Sn2Si4C3Ge3 [Cm, #8], (010)-plane biaxial strain: +2.4%, cell clamped out of plane by SCAN -> electronic density of states near the Fermi level (within about 0.4 eV) 0.166 states/eV per atom
HfTiTaN3 [P-3m1] by DFT (PBE) -> electronic density of states near the Fermi level (within about 0.4 eV) 0.375 states/eV per atom